Ta2TiCN2 (Pm) by MACE-MPA-0 (machine-learned potential) => shear modulus (Hill average) 90.49 GPa, Young's modulus (Hill average) 241.6 GPa
Pb3HfTi2O9 (Cm, #8) by DFT (r2SCAN) => lowest optical phonon at the zone centre (negative if imaginary) 39.58 cm⁻¹
Ti2GeSi3 (P2/c, #13), +2% biaxial strain in the (001) plane by PET-OMAD-S (machine-learned potential) => energy relative to the unstrained cell 9.274 meV/atom, mean in-plane stress, positive in tension 5.020 GPa
CaZnBr4 (P2/m, #10) by DFT (LDA) => hole mass (harmonic mean over directions) 0.864 m_e